Calculated properties

[r2SCAN+rVV10] BiRaFr (No. 62): mean Bader effective charge QB of Fr = 0.61 e, mean Bader effective charge QB of Ra = 1.23 e, mean Bader effective charge QB of Bi = -1.84 e
[r²SCAN] CeCoGe3 (I4mm): mean Bader effective charge QB of Ce = 1.50 e, mean Bader effective charge QB of Co = -0.46 e, mean Bader effective charge QB of Ge = -0.35 e
[r²SCAN] RuCrNb₂ (No. 225): mean Bader effective charge QB of Nb = 0.86 e, mean Bader effective charge QB of Cr = -0.16 e, mean Bader effective charge QB of Ru = -1.55 e
[r2SCAN+rVV10] C₈H₁₈Cu₃N₁₂O₆S₂ (No. 2): mean Bader effective charge QB of Cu = 1.18 e, mean Bader effective charge QB of C = 0.31 e, mean Bader effective charge QB of O = -1.26 e, mean Bader effective charge QB of N = -0.20 e, mean Bader effective charge QB of H = 0.08 e, mean Bader effective charge QB of S = 1.26 e
[r2SCAN+U] MnP₂O₈ (No. 15): mean Bader effective charge QB of Mn = 2.18 e, mean Bader effective charge QB of P = 3.87 e, mean Bader effective charge QB of O = -1.24 e
[r²SCAN] pyrochlore neodymium zirconate: mean Bader effective charge QB of Nd = 2.24 e, mean Bader effective charge QB of Zr = 2.69 e, mean Bader effective charge QB of O = -1.41 e
[r2SCAN+U] CoCu₂O₄ (No. 227): mean Bader effective charge QB of Cu = 1.41 e, mean Bader effective charge QB of Co = 1.42 e, mean Bader effective charge QB of O = -1.06 e
[r²SCAN] GaIn₂Ti₉ (No. 123): mean Bader effective charge QB of Ti = 0.58 e, mean Bader effective charge QB of In = -1.73 e, mean Bader effective charge QB of Ga = -1.77 e
[r2SCAN+rVV10] PaInBr₆ (No. 12): mean Bader effective charge QB of In = 0.80 e, mean Bader effective charge QB of Pa = 2.42 e, mean Bader effective charge QB of Br = -0.54 e
[r²SCAN] Sc5ZrIr4 (P4/mmm): mean Bader effective charge QB of Sc = 1.55 e, mean Bader effective charge QB of Zr = -0.65 e, mean Bader effective charge QB of Ir = -1.77 e
[r²SCAN] SnCuRu₂Sc₄ (No. 166): mean Bader effective charge QB of Sc = 1.49 e, mean Bader effective charge QB of Ru = -1.86 e, mean Bader effective charge QB of Cu = -1.06 e, mean Bader effective charge QB of Sn = -1.19 e
[r2SCAN+rVV10] TlCsSiTe₂S (No. 12): mean Bader effective charge QB of Cs = 0.79 e, mean Bader effective charge QB of Tl = 0.45 e, mean Bader effective charge QB of Si = 1.71 e, mean Bader effective charge QB of Te = -0.77 e, mean Bader effective charge QB of S = -1.41 e
[r²SCAN] V5Ga4 (I4/mmm): mean Bader effective charge QB of V = 0.46 e, mean Bader effective charge QB of Ga = -0.58 e
[r2SCAN+rVV10] La₄Sr₂As₃N₂ (No. 139): mean Bader effective charge QB of Sr = 1.44 e, mean Bader effective charge QB of La = 1.60 e, mean Bader effective charge QB of As = -1.89 e, mean Bader effective charge QB of N = -1.79 e
[r²SCAN] CdAg₂F₄ (No. 65): mean Bader effective charge QB of Ag = 0.77 e, mean Bader effective charge QB of Cd = 1.47 e, mean Bader effective charge QB of F = -0.75 e
[r²SCAN] MoAc₃N₅ (No. 140): mean Bader effective charge QB of Ac = 2.04 e, mean Bader effective charge QB of Mo = 2.07 e, mean Bader effective charge QB of N = -1.64 e
[r2SCAN+rVV10] HgPb₂Cl₆ (No. 58): mean Bader effective charge QB of Pb = 1.35 e, mean Bader effective charge QB of Hg = 0.97 e, mean Bader effective charge QB of Cl = -0.61 e
[r²SCAN] Ti2NbMo3 (Imma): mean Bader effective charge QB of Ti = 1.12 e, mean Bader effective charge QB of Nb = 0.44 e, mean Bader effective charge QB of Mo = -0.89 e
[r²SCAN] Sr3Ac2N4 (C2/m): mean Bader effective charge QB of Sr = 1.40 e, mean Bader effective charge QB of Ac = 1.66 e, mean Bader effective charge QB of N = -1.88 e
[r2SCAN+rVV10] Cs₄H₂BrF (No. 74): mean Bader effective charge QB of Cs = 0.81 e, mean Bader effective charge QB of H = -0.77 e, mean Bader effective charge QB of Br = -0.81 e, mean Bader effective charge QB of F = -0.89 e
[r2SCAN+rVV10] C₂₂H₂₀B₂F₈N₄ (No. 2): mean Bader effective charge QB of C = 0.19 e, mean Bader effective charge QB of H = 0.15 e, mean Bader effective charge QB of B = 2.51 e, mean Bader effective charge QB of N = -1.33 e, mean Bader effective charge QB of F = -0.87 e
[r2SCAN+rVV10] Tl₂CsBrF₂ (No. 11): mean Bader effective charge QB of Cs = 0.88 e, mean Bader effective charge QB of Tl = 0.73 e, mean Bader effective charge QB of Br = -0.72 e, mean Bader effective charge QB of F = -0.80 e
[r²SCAN] Ca5Ge4 (C2/m): mean Bader effective charge QB of Ca = 1.32 e, mean Bader effective charge QB of Ge = -1.65 e
[r²SCAN] Ga₂Lu (No. 74): mean Bader effective charge QB of Lu = 1.47 e, mean Bader effective charge QB of Ga = -0.73 e
[r²SCAN] potassium barium phosphate (No. 62): mean Bader effective charge QB of K = 0.87 e, mean Bader effective charge QB of Ba = 1.66 e, mean Bader effective charge QB of P = 3.84 e, mean Bader effective charge QB of O = -1.59 e
[r2SCAN+U] Cr₂Ba₃O₇ (No. 2): mean Bader effective charge QB of Ba = 1.55 e, mean Bader effective charge QB of Cr = 2.03 e, mean Bader effective charge QB of O = -1.24 e
[r²SCAN] HZO (No. 125): mean Bader effective charge QB of Hf = 2.77 e, mean Bader effective charge QB of Zr = 2.69 e, mean Bader effective charge QB of O = -1.36 e
[r²SCAN] Ga₂Ca₃N₄ (No. 12): mean Bader effective charge QB of Ca = 1.46 e, mean Bader effective charge QB of Ga = 1.42 e, mean Bader effective charge QB of N = -1.81 e
[r²SCAN] Al₄Pd₃NiLa₂ (No. 115): mean Bader effective charge QB of La = 1.54 e, mean Bader effective charge QB of Ni = -1.38 e, mean Bader effective charge QB of Pd = -2.37 e, mean Bader effective charge QB of Al = 1.35 e
[r²SCAN] Y3Pd2Ga4 (C2/m): mean Bader effective charge QB of Y = 1.64 e, mean Bader effective charge QB of Pd = -1.28 e, mean Bader effective charge QB of Ga = -0.59 e
[r²SCAN] GaInMg₂Sr (No. 107): mean Bader effective charge QB of Sr = 1.36 e, mean Bader effective charge QB of Mg = 1.34 e, mean Bader effective charge QB of In = -1.89 e, mean Bader effective charge QB of Ga = -2.15 e
[r²SCAN] Hg₃La (No. 194): mean Bader effective charge QB of La = 1.56 e, mean Bader effective charge QB of Hg = -0.52 e